DFT results

Calculations on (1,3-cyclohexadiene)(p-cymene)ruthenium adsorbed on amorphous SiO2 with 4.1 OH/nm² (lateral cell area 1.45 nm², under 10 Pa of gas) with transition-state theory on r2SCAN+rVV10 (remark: not checked against measurements; one patch of a glass that a learned potential made; the slab has a lower form) yield a log10 θ_eq of the intact molecule at 250 °C, neglecting reactions of -3.9.
With RPBE ΔSCF on r2SCAN+rVV10 geometries, we obtain for a surface Ir atom (bonded to 9 Ir, and to C and Ru of the adsorbate; 0.2 Å above the adsorbate-free surface's top heavy atom; one of 2 alike) beside intact adsorbed RuCp2 on bare (111)-oriented iridium surface (adsorption density 0.98 nm⁻²) (remark: its lab check passed, but had no case like this; partly dissociated, with a bond stretched by over 18%; at best metastable, as a reacted form is lower) an Ir 4f7/2 BE (vs. E_F, one-point calibration to experiment) of 60.51 eV and an Ir 4f7/2 core-level shift with respect to the substrate line of -0.30 eV.